DFT results

| Compound | System | Method | Remark | Electronic energy change of the reaction, ΔE [eV] | Gibbs reaction energy at 200 °C, all gases at 1 bar each [eV] | Gibbs reaction energy at 300 °C, all gases at 1 bar each [eV] | Gibbs reaction energy at 400 °C, all gases at 1 bar each [eV] |
|---|---|---|---|---|---|---|---|
| reaction Mo(acac)3(g) + 0.4688 AlH3(N(CH3)3)(g) → Mo(s) + 0.4688 AlH3(g) + 51/16 CH2CCHCCH(g) + 0.4688 HCN(g) + 6 H2O(g) | acac: acetylacetonate | rev-vdW-DF2 | this method missed its lab check, putting depositions too far uphill | 15.23 | 7.35 | 5.86 | 4.39 |